Calculated properties

Within DFT-HSE06, Cs₂LiFeF₆ (space group P3̄m1) is found to have a spin-alignment-induced bandgap narrowing in HSE06 of 0.07 eV and a HSE06 band gap Eg for ferromagnetic ordering of 5.17 eV.
Within DFT-HSE06, AgNiF₃ (space group Cmcm) is found to have a spin-alignment-induced bandgap narrowing in HSE06 of 0.04 eV and a HSE06 band gap Eg for ferromagnetic ordering of 3.68 eV.
Cr₄Sb₃AsO₁₆ (space group Fmmm) was studied in DFT-HSE06, where its spin-alignment-induced bandgap narrowing in HSE06 equals 0.78 eV and its HSE06 band gap Eg for ferromagnetic ordering equals 2.20 eV.
layered lithium iron(III) oxide was studied in DFT-HSE06, where its spin-alignment-induced bandgap narrowing in HSE06 equals 0.18 eV and its HSE06 band gap Eg for ferromagnetic ordering equals 2.61 eV.